Calculated properties

Crystal, Symmetry, Case, measured, Functional, Remark, Result
CsRb(SH)(SeH), Pm, -, -, r2SCAN+rVV10, -, bulk elastic modulus 12 GPa
SrNi7Al8, R3m, compare: mixture, -, LDA against the same mixture relaxed again, -, LDA energy relative to the mixture of competing phases 46 meV atom⁻¹
Be2GeSiAs4, I-4, -, -, hybrid DFT (HSE06), -, calculated smallest valence-to-conduction band separation at the same k-point 1.72 eV; calculated band gap including spin-orbit coupling 1.15 eV
B11C12N9, Fmm2, -, -, DFT (r2SCAN), -, crystallographic density D_x 2.13 g/cm^3; energy relative to competing phases 50 meV atom⁻¹; cohesive energy 7.07 eV atom⁻¹
orthorhombic perovskite CdHfO3 (100), -, -, -, DFT (r2SCAN), -, surface formation energy 1.35 J m⁻²
Tl2MoO4, C2, -, -, r2SCAN+rVV10, -, calculated smallest valence-to-conduction band separation at the same k-point 3.40 eV
Pd3BiSbTe2, P3m1, -, -, r2SCAN+rVV10, -, net spin moment 0.00 Bohr magnetons per atom
FePd, C2/m, -, -, DFT (r2SCAN), -, shear modulus G 51 GPa; modulus of elasticity in tension 139 GPa
SrLaAlHfO6, R3, Ag at an interstitial site (Ag_i), -, "r2SCAN, against HSE06's band edges", -, "donor ionization energy 1.74 eV; acceptor level position above E_v 4.37 eV; deepest defect energy level (above the VBM or below the CBM, whichever is closer) 1.74 eV"
K2Na2GaVN4, P21/c, -, -, hybrid DFT (HSE06), -, calculated smallest valence-to-conduction band separation at the same k-point 2.82 eV
ReAlSi (001), P4/nmm, -, -, RPBE, "on (001), with the saddle 0.58 eV below the gas", dissociative adsorption barrier of gas-phase CO (RPBE) 0.00 eV
TlPaHf23Si7O64, P1, -, -, DFT (r2SCAN), -, calculated bandgap 3.48 eV
CsSc2SnTe2 (01-11), P-3m1, alternative slab cut, -, DFT (r2SCAN), -, surface formation energy 0.36 J m⁻²
Sc2Ni2Sn, P4/mbm, -, -, DFT (r2SCAN), -, enthalpy of formation -0.59 eV atom⁻¹
WB6O12, R-3, -, -, DFT (r2SCAN), -, crystallographic density D_x 2.91 g/cm^3; cohesive energy 6.61 eV atom⁻¹
SmTc2Si2 (001), I4/mmm, -, -, DFT (r2SCAN), -, surface formation energy 1.64 J m⁻²
MgNi3Cu2 (02-21), R3m, -, -, DFT (r2SCAN), -, surface formation energy 1.76 J m⁻²
MnRh2Ga2Al2, P4mm, -, -, hybrid DFT (HSE06), -, calculated bandgap 0.00 eV
Mn2Co2Al, I4/mmm, -, -, DFT (r2SCAN), -, enthalpy of formation -0.30 eV atom⁻¹
RbKLi2Mn4As4, Pmma, -, -, DFT (r2SCAN), -, bulk elastic modulus 31 GPa
IrTe2, P-3m1, -, density = 10.3 g/cm³ (X-ray density), r2SCAN+D4, -, crystallographic density D_x 10.14 g/cm^3; energy relative to competing phases 38 meV atom⁻¹; total density of states (TDOS) at E_F 0.57 per eV per atom
CuReO4, Pbcn, -, CuReO4 (phase not stated): density = 5.7 g/cm³, r2SCAN+U+rVV10, -, crystallographic density D_x 7.50 g/cm^3; energy relative to competing phases 31 meV atom⁻¹
Ba2AgO3, Immm, -, -, r2SCAN+rVV10, -, atomic volume 17.9 Å3/atom
CrRhO3 (01-15), R-3, -, -, r2SCAN+U, -, surface formation energy 1.93 J m⁻²
Rb6Cu3MnTa2Se4S8, Fddd, -, -, DFT (r2SCAN), -, crystallographic density D_x 4.06 g/cm^3; energy relative to competing phases 19 meV atom⁻¹; cohesive energy 4.02 eV atom⁻¹
Bi3Sc9N8, P-3m1, -, -, DFT (r2SCAN), -, enthalpy of formation -1.76 eV atom⁻¹
Cs2NiTe2, Cmmm, -, -, r2SCAN+rVV10, -, enthalpy of formation -0.84 eV atom⁻¹
Ba6Y6CoPd24Zn8, Pm-3m, -, -, DFT (r2SCAN), the magnetic order is undecided, maximum local magnetic moment 0.76 μ_B; volume magnetization μ_0M 0.00 T; magnitude of the spin polarisation of the Fermi-level density of states 9 %; ferromagnetic stabilization energy relative to the lowest competing magnetic order 3 meV per magnetic atom
TaNi2Pd, P4/nmm, -, -, DFT (r2SCAN), -, crystallographic density D_x 12.81 g/cm^3; energy relative to competing phases 35 meV atom⁻¹; cohesive energy 5.69 eV atom⁻¹; total density of states (TDOS) at E_F 0.39 per eV per atom
Ra2Ba2CuAsS3, P63/mmc, -, -, DFT (r2SCAN), -, atomic volume 31.7 Å3/atom
LiSr2Mg2ScN4, P21/c, -, -, hybrid DFT (HSE06), -, calculated bandgap 3.08 eV
LiGaAl2O2N2, P-4m2, -, -, hybrid DFT (HSE06), -, net spin moment 0.00 Bohr magnetons per atom